Formula & Space group & Case & Theory & Volume [Å³ per atom] \\
\hline
Ga3AlSb4 & R3m & -2% uniaxial strain along [0001] & PET-OMat-S (machine-learned potential) & 29.7 \\